Computed values

Q: What does PBE give for a sheet of ZrSn2S6?
A: The mean distance to the nearest neighbour is 2.580 Å, the height between the outermost atoms is 2.973 Å, the lattice constant a is 3.688 Å, the lattice constant b is 19.33 Å and the mean distance from the Zr site to its 6 nearest neighbours is 2.591 Å.

Q: What does SevenNet-l3i5 (machine-learned potential) give for alpha-Ga (+3.6% biaxial strain in the (100) plane, other dimensions held)?
A: The energy relative to the unstrained cell is 15.06 meV/atom and the mean in-plane stress, positive in tension is 2.985 GPa.

Task: estimate the MACE-MPA-0 (machine-learned potential) result for GeSi2C2Sn [P3m1].
Answer: energy of formation 0.41 eV per atom

Q: What does PBE give for a sheet of W2SSe3 (+2% uniaxial strain in its plane, at right angles to a shortest lattice vector) (remark: doubtful)?
A: The ionization potential is 5.10 eV.

Task: estimate the AM05 result for Sn2Cu3Ni3 [R-3m] (at 16 GPa).
Answer: density of states within about 0.2 eV of the Fermi level 0.386 states/eV per atom

Q: What does PET-OMat-S (machine-learned potential) give for CrTiC2 [R-3m] (-3.6% uniaxial strain along [0001])?
A: The lowest optical phonon at the zone centre (negative if imaginary) is 159.0 cm⁻¹.

Q: What does PBE give for Sn8AuNi [C222] (remark: doubtful: it includes the strain energy of another functional's geometry)?
A: The energy of formation is -0.01 eV per atom.

Q: What does PET-OMat-S (machine-learned potential) give for L10 NiCu [P4/mmm]?
A: The volume is 11.2 Å³ per atom.

Q: What does LAK give for Ta3HfO8 [C2/m] (remark: doubtful: it includes the strain energy of another functional's geometry)?
A: The energy of formation is -3.09 eV per atom.

Q: What does PET-OMAD-S (machine-learned potential) give for Pb2Ti4O9F2 [C2/m] (+2.25% shear strain between [010] and [100])?
A: The energy relative to the unstrained cell is 1.041 meV/atom and the shear stress is 1.202 GPa.

Task: estimate the optB88-vdW result for VTa2N3 [P-6] (remark: doubtful: it includes the strain energy of another functional's geometry).
Answer: energy of formation -1.46 eV per atom

Q: What does SevenNet-l3i5 (machine-learned potential) give for TiV2NbO8 [Pmmm] (+0.8% uniaxial strain along [100])?
A: The energy relative to the unstrained cell is 0.537 meV/atom and the uniaxial stress, positive in tension is 1.933 GPa.